Calculated properties

We ran r²SCAN with semicore states on an O atom (bonded to 2 Ga and 1 Zn at 1.79 to 2.01 Å) in amorphous InGaZnO4 (cooled at 270 K/ps) (defect-free, quenched sample 2) (remark: such values missed their lab check; a learned potential made the glass; the sign means little, as η is near 1) and found that its ¹⁷O quadrupole coupling constant (C_Q) is 5.04 MHz.